NiSn in P63/mmc | r2SCAN | volumetric mass density 8.67 g/cm3 | E_hull (compound itself excluded from the hull) -3 meV per atom | crystal binding energy relative to isolated atoms 4.17 eV/atom | Fermi-level density of states 0.48 per eV per atom
TaSe3 in #11 | r²SCAN+rVV10 | volumetric mass density 7.92 g/cm3 | E_hull (compound itself excluded from the hull) -52 meV per atom | crystal binding energy relative to isolated atoms 4.84 eV/atom | Fermi-level density of states 0.15 per eV per atom
baddeleyite (ZrO2) | r2SCAN | volumetric mass density 5.78 g/cm3 | crystal binding energy relative to isolated atoms 7.53 eV/atom; vs measured: density 5.89 g/cm³ (baddeleyite), cohesive energy 7.562 eV per atom (monoclinic, 0 K)
Fe4CoAl2 in #166 | r2SCAN | volumetric mass density 6.66 g/cm3 | E_hull (compound itself excluded from the hull) 54 meV per atom | crystal binding energy relative to isolated atoms 4.58 eV/atom | Fermi-level density of states 0.53 per eV per atom
Ta2PtSe7 in #12 | r²SCAN+rVV10 | volumetric mass density 8.23 g/cm3 | E_hull (compound itself excluded from the hull) 4 meV per atom | crystal binding energy relative to isolated atoms 4.89 eV/atom | Fermi-level density of states 0.10 per eV per atom
Ba8HfTi7O24 in I4mm | r²SCAN+U | volumetric mass density 6.31 g/cm3 | E_hull (compound itself excluded from the hull) 4 meV per atom
Tl2SrTe2 in #166 | optB86b-vdW | volumetric mass density 6.86 g/cm3 | E_hull (compound itself excluded from the hull) 30 meV per atom
Ti7Rh in Immm | r2SCAN | volumetric mass density 5.50 g/cm3 | E_hull (compound itself excluded from the hull) 48 meV per atom | crystal binding energy relative to isolated atoms 4.98 eV/atom | Fermi-level density of states 1.07 per eV per atom
Pb16HfTi7O32 in Cm, no spin | r²SCANh | volumetric mass density 7.17 g/cm3
InGaTe in #156 | r²SCAN+rVV10 | volumetric mass density 6.45 g/cm3 | E_hull (compound itself excluded from the hull) 109 meV per atom | crystal binding energy relative to isolated atoms 2.91 eV/atom | Fermi-level density of states 0.29 per eV per atom
Hf3B4 in #71 | r²SCAN+rVV10 | volumetric mass density 11.91 g/cm3 | E_hull (compound itself excluded from the hull) 7 meV per atom | crystal binding energy relative to isolated atoms 7.40 eV/atom | Fermi-level density of states 0.24 per eV per atom
Mg4Hg11CrSe16 in #121 | r²SCAN+rVV10 | volumetric mass density 6.75 g/cm3 | E_hull (compound itself excluded from the hull) 73 meV per atom | crystal binding energy relative to isolated atoms 2.48 eV/atom
CuV2O6 in #2 | r²SCAN+U | volumetric mass density 3.93 g/cm3 | E_hull (compound itself excluded from the hull) -6 meV per atom
Ba8Bi5S in I-4 | r²SCAN+rVV10 | volumetric mass density 6.33 g/cm3 | E_hull (compound itself excluded from the hull) 29 meV per atom | crystal binding energy relative to isolated atoms 3.74 eV/atom | Fermi-level density of states 0.62 per eV per atom
Zr2NbAlB8 in #191 | r2SCAN | volumetric mass density 5.62 g/cm3 | E_hull (compound itself excluded from the hull) 47 meV per atom | crystal binding energy relative to isolated atoms 6.60 eV/atom | Fermi-level density of states 0.20 per eV per atom
BiMgO3 in #146 | r²SCAN+rVV10 | volumetric mass density 7.49 g/cm3 | E_hull (compound itself excluded from the hull) 75 meV per atom | crystal binding energy relative to isolated atoms 4.42 eV/atom
Ni2P in #189 | r2SCAN | volumetric mass density 7.54 g/cm3 | E_hull (compound itself excluded from the hull) 33 meV per atom | crystal binding energy relative to isolated atoms 4.72 eV/atom | Fermi-level density of states 0.64 per eV per atom; vs measured: density 7.33 g/cm³ (300 K)
CaCu4As3 in #123 | r2SCAN | volumetric mass density 6.46 g/cm3 | E_hull (compound itself excluded from the hull) 18 meV per atom | crystal binding energy relative to isolated atoms 3.64 eV/atom | Fermi-level density of states 0.26 per eV per atom
Ta4Mo3Ir in #229 | PBEsol | volumetric mass density 15.47 g/cm3 | E_hull (compound itself excluded from the hull) -1 meV per atom | Fermi-level density of states 0.77 per eV per atom
Lu2Ni3Si in P63/mmc | r2SCAN | volumetric mass density 10.47 g/cm3 | E_hull (compound itself excluded from the hull) -7 meV per atom | crystal binding energy relative to isolated atoms 5.22 eV/atom | Fermi-level density of states 0.42 per eV per atom
pyrochlore iridate Y2Ir2O7 | PBEsol | volumetric mass density 8.67 g/cm3 | E_hull (compound itself excluded from the hull) -17 meV per atom | Fermi-level density of states 0.58 per eV per atom
Sc5As4Se in #71 | r²SCAN+rVV10 | volumetric mass density 4.94 g/cm3 | E_hull (compound itself excluded from the hull) 3 meV per atom | crystal binding energy relative to isolated atoms 5.30 eV/atom | Fermi-level density of states 0.20 per eV per atom
La4AgTe3 in #13 | r2SCAN | volumetric mass density 6.45 g/cm3 | E_hull (compound itself excluded from the hull) 35 meV per atom | crystal binding energy relative to isolated atoms 4.58 eV/atom | Fermi-level density of states 0.84 per eV per atom
Y7TaPd40Sn8 in #139 | r2SCAN | volumetric mass density 10.00 g/cm3 | E_hull (compound itself excluded from the hull) 20 meV per atom | crystal binding energy relative to isolated atoms 4.74 eV/atom | Fermi-level density of states 0.19 per eV per atom